formula & symmetry & system & theory & remark & result \\
\hline
Fe$_{5}$CoPd$_{2}$Ni$_{2}$ & P4/mmm, #123 & - & HSE06 & - & density of electronic states g(E) within roughly 0.4 eV on either side of the Fermi level 0.405 states/eV per atom; spin polarisation in the vicinity of the Fermi level -51.46 %; maximum site-projected spin moment 3.355 μB \\
ordered Sn$_{0.25}$Si$_{0.75}$(100) surface & Pmmn, #59 & H-capped slab of thickness 10.1 Å & HSE06 & - & EA 3.3 eV \\
RhCu & I4$_{1}$/amd, #141 & - & r²SCAN & - & unit cell dimension a 3.704 Å; c lattice constant 7.426 Å \\
CaScSe2 & R-3m & (10-10) surface, 6.8 Å film & r²SCAN & - & density of electronic states g(E) within roughly 0.2 eV on either side of the Fermi level 0.668 states/eV per atom \\
caesium hexafluoroplatinate(IV) & Fm$\bar{3}$m, #225 & (110) face, 9.5 Å thick & PBEsol & - & ionization potential 6.5 eV \\
Sc2Zr3C4 & C2/m & (001) surface, 14.1 Å film & vdW-DF3-opt2 & - & density of electronic states g(E) within roughly 0.2 eV on either side of the Fermi level 0.485 states/eV per atom \\
Pt$_{7}$ZnCu & P312, #149 & - & MS2 & - & density of electronic states g(E) within roughly 0.4 eV on either side of the Fermi level 0.837 states/eV per atom \\
CdCu$_{2}$O$_{3}$ & Pmmn, #59 & - & SevenNet-0 (machine-learned potential) & - & volume 13 Å^3/atom \\
Nb2Al3 & C2/m & - & HSE06 & - & density of electronic states g(E) within roughly 0.2 eV on either side of the Fermi level 0.318 states/eV per atom \\
Ba$_{4}$CuAgAu$_{8}$Sb$_{6}$ & I$\bar{4}$2m, #121 & - & MACE-MPA-0 (machine-learned potential) & - & Γ-point frequency of the computational cell's topmost phonon branch 146.1 cm^-1; mixing enthalpy with respect to P$\bar{4}$m2 Ba$_{2}$AgAu$_{4}$Sb$_{3}$ and P$\bar{4}$m2 Ba$_{2}$CuAu$_{4}$Sb$_{3}$ -2.872 meV/atom \\
Ti$_{6}$IrCu & Pm$\bar{3}$, #200 & - & LDA & - & calculated bandgap 0.0 eV \\
Zr5TaCoGa2 & Cm & close pair & r2SCAN+SOC & - & density of electronic states g(E) within roughly 0.4 eV on either side of the Fermi level 0.911 states/eV per atom \\
SrCu & - & film with its surfaces parallel to the (11$\bar{2}$0) planes, ≈8 Å thick, Cu → Au substitution at the outermost Cu sites & PBEsol & - & density of electronic states g(E) within roughly 0.2 eV on either side of the Fermi level 0.545 states/eV per atom \\
1T-niobium disulphide & P$\bar{3}$m1, #164 & Cu substituting for Nb (CuNb), 1-in-9 replacement & GFN1-xTB (tight binding) & doubtful & density of electronic states g(E) within roughly 0.4 eV on either side of the Fermi level 0.784 states/eV per atom \\
Ta$_{2}$NbMoCo$_{8}$ & P3m1, #156 & neutral B interstitial (B$_\text{i}$), 36-atom cell, chemical potentials of the pure elements & r²SCAN & - & ΔE$_{f}$ 0.9 eV \\
ordered GaSe$_{0.75}$S$_{0.25}$ & Pmc2$_{1}$, #26 & ultrathin sheet, 1 monolayer & rVV10 & - & formation energy from the elements -0.5 eV atom⁻¹ \\
HfZr$_{2}$Rh$_{3}$ & Immm, #71 & - & SCAN+rVV10 & - & density of electronic states g(E) within roughly 0.2 eV on either side of the Fermi level 0.423 states/eV per atom \\
BaCa4Te5 & C2/m & (110) surface, 8.6 Å film & LDA & doubtful: it includes the strain energy of another functional's geometry & surface energy γ 0.7 J m⁻² \\
BaSrMg4 & F-43m & - & r2SCAN+SOC & - & density of electronic states g(E) within roughly 0.4 eV on either side of the Fermi level 0.779 states/eV per atom \\
GaAl$_{5}$As$_{3}$Sb$_{3}$ & Pm, #6 & neutral As-on-Al antisite defect (AsAl) (site 3 of 5), 48 atoms per supercell & GW (G₀W₀@r2SCAN) & - & calculated largest eigenvalue gap in the neighborhood of the Fermi level 0.757 eV; calculated gap between the highest occupied and lowest unoccupied levels 0.757 eV \\
CaCoAsO$_{4}$F & C2/c, #15 & neutral Ca-on-Co antisite defect (CaCo), 32-atom cell, chemical potentials of the pure elements & HSE06 & doubtful: it includes the strain energy of another functional's geometry & ΔE$_{f}$ -3.2 eV \\
Sn2NiF6 & P-3 & - & PBEsol+SOC & - & maximum site-projected spin moment 1.642 μB; largest orbital moment magnitude on any atom 0.173 μB \\
YRh$_{6}$Si$_{4}$ & P$\bar{6}$m2, #187 & neutral Si vacancy (VSi) (9-fold site), 33-atom cell, chemical potentials of the pure elements & HSE06 & doubtful: it includes the strain energy of another functional's geometry & ΔE$_{f}$ 5.0 eV \\
Ti$_{6}$Al$_{2}$P & P$\bar{6}$2m, #189 & - & r²SCAN & - & unit cell dimension a 7.147 Å; c lattice constant 3.295 Å; volumetric mass density 4.240 g/cc; average nearest-neighbor distance ⟨d$_{NN}$⟩ 2.614 Å; mean Al–neighbor distance (11 nearest neighbors) 2.840 Å \\
SrSn$_{2}$Se$_{3}$(110) surface & Pmc2$_{1}$, #26 & 11.3 Å thick & PBEsol & - & ionization potential 4.1 eV \\
Ti$_{2}$VSe$_{6}$ & C2/m, #12 & - & rVV10 & - & net magnetic moment μ 0.1 μB/atom \\
AgCuAl6 & Fm-3m & neutral O interstitial, 32-atom cell, from the pure elements & r²SCAN & - & ΔE$_{f}$ -3.7 eV \\
ordered Sn$_{0.25}$Ge$_{0.75}$(010) surface & Imm2, #44 & H-capped slab of thickness 13.7 Å & HSE06 & doubtful & EA 4.2 eV \\
PdSnSe$_{3}$ & - & Bi substituting for Se (BiSe) (next to 3 Pd) in a sheet, 1-in-12 replacement & r²SCAN & doubtful: the average over energy may be far from the value at the Fermi level itself, and can even change the other way & density of electronic states g(E) within roughly 0.4 eV on either side of the Fermi level 0.313 states/eV per atom \\
Ba$_{3}$Hf$_{2}$O$_{7}$ & I4/mmm, #139 & vanadium substituting for Hf, 1-in-4 replacement & RS-DDH & doubtful & calculated largest eigenvalue gap in the neighborhood of the Fermi level 3.409 eV; total spin moment per cell 1 μB \\
LaInF6 & Fm-3m & S substituting for F, 1 in 24 & PBEsol & - & total spin moment per cell 1 μB; maximum site-projected spin moment 0.676 μB \\
Ca$_{2}$TiRh$_{4}$As$_{3}$ & P$\bar{4}$m2, #115 & - & PBEsol & - & density of electronic states g(E) within roughly 0.4 eV on either side of the Fermi level 0.591 states/eV per atom \\